Simulation summary

When selenium(IV) fluoride (SeF4) (P2_1) (at 1 GPa) is calculated with rVV10, the cell parameter along the b axis is 5.265 Å, the ρ is 3.493 g/cm^3, the mean nearest-neighbour distance is 1.813 Å, the minimum first-shell distance around Se is 1.743 Å and the maximum distance from Se to its first-shell neighbors is 1.925 Å.